Within PBEsol, BaCaLaNbO6 (Cm) (remark: doubtful: the cell and its end members may not have kept one structure) is found to have an energy relative to the composition-weighted average of Ba$_{2}$LaNbO$_{6}$ and Ca$_{2}$LaNbO$_{6}$ in their C2/m forms of 11.96 meV atom⁻¹.